tetragonal rubidium phosphide RbP3 [I4/mcm] by r²SCAN+D3(BJ)-ATM (remark: without LO-TO splitting) => maximum zone-center phonon frequency (no LO-TO splitting) 824 cm⁻¹